Computed values

compound; space group; case; functional; result
CuAg₂C₃N₃S₃; #8; (001) plane strained biaxially by +2.4%; PBEsol; "strain-induced change in total energy 3.546 meV/atom; average in-plane normal stress (+ tensile, − compressive) 1.161 GPa"
HfGeO4; Cmmm; +2% biaxial strain in the (001) plane; rMS-RPBEl; "strain-induced change in total energy 7.729 meV/atom; average in-plane normal stress (+ tensile, − compressive) 6.177 GPa"
La₄S₂TeSeH₄; #12; (001) plane strained biaxially by +0.8%; PET-MAD-S 1.6 (machine-learned potential); "strain-induced change in total energy 1.204 meV/atom; average in-plane normal stress (+ tensile, − compressive) 1.163 GPa"
MoSi2-type Ti₂Pd; -; -0.75% [100] uniaxial strain; EAM (force field); "strain-induced change in total energy 0.054 meV/atom; σ (uniaxial, tension positive) -0.103 GPa"
InSbGeTe4; R3m; +2% biaxial strain in the (0001) plane; LDA; "strain-induced change in total energy 4.682 meV/atom; average in-plane normal stress (+ tensile, − compressive) 1.294 GPa"
ordered Si₀.₂₅Ge₀.₇₅; #160; +3% biaxial strain in (0001), no Poisson relaxation; GFN1-xTB (tight binding); "strain-induced change in total energy 20.59 meV/atom; average in-plane normal stress (+ tensile, − compressive) 4.204 GPa"
ordered Sc₀.₅In₀.₂₅Ga₀.₂₅N; #10; (001) plane strained biaxially by +1.6%; PET-OMAD-S+D3(BJ) (machine-learned potential); "strain-induced change in total energy 7.595 meV/atom; average in-plane normal stress (+ tensile, − compressive) 6.827 GPa"
n = 2 Ruddlesden–Popper Sr₃Ti₂O₇; -; shear strain of +1.5% between the [100] and [001] directions; PBEsol; "strain-induced change in total energy 0.712 meV/atom; shear stress σ_s 1.196 GPa"
NaSr₂LaSe₄; #10; -1.5% biaxial strain in (001), no Poisson relaxation; MS1; "strain-induced change in total energy 4.903 meV/atom; average in-plane normal stress (+ tensile, − compressive) -1.606 GPa"
AcHgO₆I; #149; (0001) plane strained biaxially by +1.5%; r2SCAN; "strain-induced change in total energy 4.609 meV/atom; average in-plane normal stress (+ tensile, − compressive) 3.128 GPa"
zinc blende magnesium selenide; -; (111) plane strained biaxially by +1.5%; PBEsol+D3; "strain-induced change in total energy 2.397 meV/atom; average in-plane normal stress (+ tensile, − compressive) 1.193 GPa"
BaLa₂SnO₆; #146; -1.5% [0001] uniaxial strain; r2SCAN; "strain-induced change in total energy 0.822 meV/atom; σ (uniaxial, tension positive) -1.021 GPa"
CaCdZn2S4; Amm2; +0.75% uniaxial strain along [100]; PET-MAD-S 1.6 (machine-learned potential); "strain-induced change in total energy 0.244 meV/atom; σ (uniaxial, tension positive) 0.440 GPa"
ordered In₀.₅Ga₀.₅P₀.₅Sb₀.₅; #156; shear strain of +4.5% between the [0001] and [11̄00] directions; PBEsol; "strain-induced change in total energy 3.982 meV/atom; shear stress σ_s 1.055 GPa"
SrCu₂SiS₃Se; #1; (001) plane strained biaxially by +0.8%; PET-OMat-S (machine-learned potential); "strain-induced change in total energy 1.075 meV/atom; average in-plane normal stress (+ tensile, − compressive) 0.917 GPa"
K₂PbSe₂O₈; #166; (112̄0) plane strained biaxially by -1.6%; PBEsol+D3; "strain-induced change in total energy 2.017 meV/atom; average in-plane normal stress (+ tensile, − compressive) -1.373 GPa"